Simulation summary

Compound	Case	Method	Remark	Mean energy of the majority-spin Sn p level in the conduction band (above the valence band edge) [eV]	Bottom of the majority-spin Sn p level in the conduction band (above the valence band edge) [eV]	Top of the majority-spin Sn p level in the conduction band (above the valence band edge) [eV]	Filling of the majority-spin Sn p level in the conduction band [%]	Share on Sn of the majority-spin Sn p level in the conduction band [%]
AlN in the P63mc structure containing 6.7×10²⁰ tin impurities per cubic centimeter on 1.39% of the aluminum lattice positions	periodic dopants in the neutral charge state, lattice vectors of the r2SCAN-relaxed undoped host, spin-orbit effects omitted	TASK on r²SCAN geometries	not checked against measurements	6.10	5.97	6.16	0.0	37